First-principles data

ordered Cd0.5Mg0.5S [#31], -1.2% [001] uniaxial strain; DFT-PBEsol; strain energy: 0.284 meV per atom; uniaxial tensile stress (negative in compression): -0.315 GPa
LaMgAuAg [#160]; HSEsol; N(E) within ~0.2 eV of EF: 0.581 states/eV per atom; average band velocity magnitude at EF: 6.042 10⁵ m/s
Ti2Ag [#139], -2% [100] uniaxial strain; DFT (LDA); volume per atom: 16 Å^3/atom
YCuNiGe2 [#119]; WC (remark: doubtful: it includes the strain energy of another functional's geometry); E_form: -0.6 eV atom⁻¹
YTiPt [P4/nmm], on the lattice of YScPt; DFT-PBEsol; out-of-plane (c-axis) ρλ product: 19.45 10⁻¹⁶ Ω m²
RuPtO4 [#65], biaxially strained by -1.2% in the (001) plane; SevenNet-0 (machine-learned potential) (remark: without LO-TO splitting); highest Γ-point phonon frequency: 682 1/cm
Cd4ZnSSe4 [#160]; PBE0; calculated minimum direct band gap: 2.234 eV
Hf3VC4 [#47]; DFT-PBEsol; N(E) within ~0.2 eV of EF: 0.314 states/eV per atom; shear modulus (VRH average): 189.2 GPa; Hill-averaged Young's modulus: 456.2 GPa; Poisson's ratio (Hill): 0.206; longitudinal wave speed cL in a polycrystal: 6.645 km/s; polycrystalline shear wave velocity: 4.045 km/s
Cs2Ag2TiS4 [#21]; DFT-r2SCAN; mh* (harmonic average over directions): 0.862 mₑ
B2Ga2Al3As7 [#160]; optB88-vdW (remark: doubtful: it includes the strain energy of another functional's geometry); E_form: -0.2 eV atom⁻¹
Hf2ZrTiO8 [#35], biaxially strained by -2.4% in the (001) plane; DFT-r2SCAN; εs: 52
Na2RbPS4 [I-42m]; SOGGA; volume per atom: 25 Å^3/atom
Li5VO5 [#12]; DFT-PBEsol; lowest ω_opt(Γ) (< 0 if imaginary): -408.7 1/cm; average high-frequency dielectric constant: 5.254; zero-frequency electronic refractive index (directional average): 2.292
BaCaMg2In2 [#164]; r²SCAN-L; E_form: -0.4 eV atom⁻¹
CaGaAlS4 [P4/nbm]; DFT-r2SCAN; E_form: -1.5 eV atom⁻¹
CsGeP [P3m1]; DFT-PBEsol; E_form: -0.3 eV atom⁻¹
Hf3C2P [#164]; DFT-r2SCAN; density ρ: 11.51 g/cm^3; nearest-neighbor distance averaged over all atoms: 2.361 Å; cell length a: 3.383 Å; lattice parameter c: 8.598 Å; mean P-site bond distance (CN = 6): 2.617 Å
ScAgCuCd [#216]; DFT-PBEsol; lowest ω_opt(Γ) (< 0 if imaginary): 100.6 1/cm
ordered TaSi0.5Ge1.5 [#5]; DFT-r2SCAN; room-temperature resistivity: 37 uOhm cm [experiment: TaSi0.5Ge1.5 (alloy, P6222): resistivity 46 μΩ cm (298 K)]
Ta5Zr [#65], at the lattice parameters of Ta5Nb; PET-OMat-S (machine-learned potential); lowest ω_opt(Γ) (< 0 if imaginary): 54.95 1/cm
Ti4TaC4 [#87]; DFT (LDA); N(E) within ~0.2 eV of EF: 0.423 states/eV per atom
ordered VSi0.5Ge0.5 [#4]; DFT-PBEsol; bulk modulus B: 181 GPa
double perovskite Cs2NaLuBr6; N12; volume per atom: 36 Å^3/atom
MgHg2Se2Te [#44]; r²SCAN0; calculated minimum direct band gap: 1.700 eV